r2SCAN molecular dynamics run on GaSb [F-43m, #216], primary knock-on antimony atom, individual trajectory, 144-atom cell, T = 0 K, struck atom bound to 4 Ga atoms and given 8.29 eV of kinetic energy, directed about 3° from [-1-1-1] and 3° from the direction of a bonding partner, Ga atom 2.6 Å forward along the recoil axis at a lateral offset of 0.1 Å finished: time of maximum potential energy = 187.9 fs, PKA displacement at the potential energy maximum = 0.65 Å, minimum Ga–Ga pair separation r_min attained in the simulation box = 2.69 Å, minimum Ga–Sb pair separation r_min attained in the simulation box = 2.01 Å, minimum Sb–Sb pair separation r_min attained in the simulation box = 3.33 Å